Computed values

Compound  Symmetry  Theory  Volume [Å³ per atom]
ordered In$_{0.5}$Ga$_{0.5}$S  Ima2, #46  PET-MAD-S 1.6 (machine-learned potential)  24.4